Calculations on Mg3Cd3S4Se2 in Cm with RPBE yield a calculated band gap Eg of 0.7 eV. Calculations on tetragonal magnesium tin zinc oxide MgSn2ZnO4 in #129 with HSEsol yield a calculated band gap Eg of 2.1 eV. Calculations on orthorhombic ZrPbSi2O8 in #47 (pressurized to 10 GPa) with DFT-PBE yield a calculated band gap Eg of 0.6 eV. Calculations on rhombohedral scandium gallium aluminum oxide ScGa2AlO6 in #146 (-1% (0001) biaxial strain) with PBEsol0 yield a calculated band gap Eg of 6.8 eV.